Within DFT-r2SCAN, orthorhombic LiHf2N3 (Cmcm) is found to have an E_coh with spin-orbit coupling of 6.33 eV atom⁻¹.
Within DFT-r2SCAN, SrCoAl2 (Cmcm) is found to have a g(E_F) of 0.49 per eV per atom.
AuSb2As2 (C2/m) was studied in r²SCAN+rVV10, where its ε_1 at 633 nm equals -19 and its Im(ε) at 633 nm equals 33.
monoclinic Pd8CuSi2 (C2/m) was studied in DFT-r2SCAN, where its unscreened Drude plasma frequency ħω_p equals 4.62 eV, its minimum unscreened ħω_p over polarizations equals 4.35 eV, its −ε_1/ε_2 at 633 nm equals 0.37, its total solar absorptance of an opaque surface equals 36 %, its VLT (10 nm film) equals 28 % and its bandwidth of hyperbolic dispersion equals 0.00 eV.
hexagonal Sc2MnCo3 (P6_3/mmc) was studied in DFT-r2SCAN, where its shortest Co–Co bond length equals 2.41 angstrom, its Mn–Co nearest-neighbor distance equals 2.51 angstrom and its Sc–Mn nearest-neighbor distance equals 2.90 angstrom.
Within r²SCAN+rVV10, rhombohedral CsK2Cu3As2 (R-3m) is found to have a mean net atomic charge of Cs from Bader analysis of 0.70 e, a mean net atomic charge of K from Bader analysis of 0.75 e, a mean net atomic charge of Cu from Bader analysis of -0.04 e and a mean net atomic charge of As from Bader analysis of -1.04 e.
Within r²SCAN with spin–orbit coupling, monoclinic C10H12Cl2O4 (P2_1/c) is found to have a valence-band spin splitting Δ_v of 0.00 meV, a valence-band spin-splitting coefficient α of 0.00 eV Å, a CB spin splitting of 0.00 meV and a spin-splitting coefficient α for conduction electrons of 0.00 eV Å.
monoclinic Y3VO5(OH)3 (P2_1/m) was studied in r²SCAN+U, where its bandgap pressure coefficient α_P equals -14.3 meV/GPa, its theoretical change in band gap per unit volumetric strain equals 1.75 eV, its theoretical derivative of the smallest direct gap with respect to ln V equals 1.72 eV, its log-log slope of magnetic moment versus volume equals 0.28 and its bulk modulus B equals 123 GPa.
Within DFT-r2SCAN, orthorhombic Mn5Co6Ge (Immm) is found to have a Mn 3d partial density of states at the Fermi level per eV per Mn atom of 0.54, a Co 3d partial density of states at the Fermi level per eV per Co atom of 0.51, a Ge 4s partial density of states at the Fermi level per eV per Ge atom of 0.031 and a Ge 4p partial density of states at the Fermi level per eV per Ge atom of 0.12.
tetragonal YPt9Sb2 (P4/mmm) was studied in DFT-r2SCAN, where its Pt–Sb nearest-neighbor distance equals 2.81 angstrom, its shortest Pt–Pt bond length equals 2.83 angstrom and its Y–Pt nearest-neighbor distance equals 2.88 angstrom.
Within DFT-r2SCAN, Gd2O2Se (P-3m1) is found to have a n(Se 4p) per atom summed over filled states of 4.7 and a selenium 4p band centre (filled states only, valence band top at zero) of -1.69 eV.
Within DFT-r2SCAN, rhombohedral Na3Y3TeS8 (R-3m) is found to have a Na-site V_zz of -0.189 ×10²¹ V/m², a sodium electric field gradient (EFG) asymmetry parameter of 0.06, a magnitude of C_Q(Na) of 0.476 MHz, a highest nuclear quadrupole resonance frequency of sodium of 0.238 MHz, an Y-site V_zz of 2.66 ×10²¹ V/m² and an yttrium electric field gradient (EFG) asymmetry parameter of 0.13.
Within DFT-r2SCAN, Ag6Se2ClF (R3) is found to have an electron effective mass m* of 0.41 m0.
triclinic Li4MnF7 (P-1) was studied in DFT-HSE06, where its theoretical energy band gap equals 3.76 eV.
Within r²SCAN+rVV10, rhombohedral GdThAs2 (R-3m) is found to have a Gd-site V_zz of -0.76 ×10²¹ V/m², a gadolinium electric field gradient (EFG) asymmetry parameter of 0.13, a magnitude of C_Q(Gd) of 23.4 MHz, a highest nuclear quadrupole resonance frequency of gadolinium of 11.7 MHz, a Th-site V_zz of 2.33 ×10²¹ V/m² and a thorium electric field gradient (EFG) asymmetry parameter of 0.07.
Within r²SCAN+rVV10, triclinic C4H2ClF6N3O (P-1) is found to have a n(C 2p) per atom summed over filled states of 1.7, a carbon 2p band centre (filled states only, valence band top at zero) of -7.06 eV, a n(H 1s) per atom summed over filled states of 0.4, a hydrogen 1s band centre (filled states only, valence band top at zero) of -7.80 eV, a n(O 2p) per atom summed over filled states of 4.5 and an oxygen 2p band centre (filled states only, valence band top at zero) of -4.67 eV.
The 151Eu Mössbauer resonance in cubic EuAcPd4 (F-43m) was studied in DFT-r2SCAN, where its chemical isomer shift of europium with respect to EuF3 equals -6.1 mm/s and its quadrupole coupling eQV_zz at the Eu site equals 0.00 mm/s.
Within DFT-HSE06, monoclinic NbVMoO6 (C2/c) is found to have a maximum magnitude of the atomic-sphere moment μ(V) of 1.50 μB and a maximum magnitude of the atomic-sphere moment μ(Mo) of 1.16 μB.
Within r²SCAN+rVV10 shifted to the HSE06 gap, orthorhombic Rb2PbBr4 (Pbam) is found to have a long-wavelength index of refraction of 1.85, a high-frequency relative permittivity of 3.41, a refractive index at 589 nm of 1.91, a static electronic birefringence of 0.039, a birefringence Δn at 589 nm of 0.048 and an Abbe coefficient of 20.
monoclinic Sc4Ga2O (P2_1/m) was studied in DFT-r2SCAN, where its stiffness matrix element C11 equals 141 GPa, its stiffness matrix element C12 equals 33.5 GPa, its stiffness matrix element C13 equals 49.7 GPa, its stiffness matrix element C22 equals 137 GPa, its stiffness matrix element C23 equals 47.6 GPa and its stiffness matrix element C33 equals 156 GPa.
Within DFT-r2SCAN, triclinic Zn2Te2O7 (P1) is found to have a ratio of bulk to shear moduli (K/G) of 1.91, a longitudinal acoustic velocity of 4.51 km/s, a shear-wave speed c_s of 2.50 km/s, a Debye-averaged speed of sound of 2.79 km/s, a θ_Debye of 349 K and a minimum lattice thermal conductivity κ_min of 0.94 W/m·K.
cubic Ag3TiTe4 (P-43m) was studied in r²SCAN+rVV10, where its theoretical energy band gap equals 0.00 eV.
Within DFT-r2SCAN, monoclinic Pd8Sn2Sb (C2/m) is found to have an ε_1 at 633 nm of -4.0 and an Im(ε) at 633 nm of 14.
tetragonal NiPt2Cu (P4/mmm) was studied in DFT-r2SCAN, where its unscreened Drude plasma frequency ħω_p equals 6.45 eV, its minimum unscreened ħω_p over polarizations equals 6.13 eV, its −ε_1/ε_2 at 633 nm equals 0.59, its total solar absorptance of an opaque surface equals 28 %, its VLT (10 nm film) equals 21 % and its bandwidth of hyperbolic dispersion equals 0.00 eV.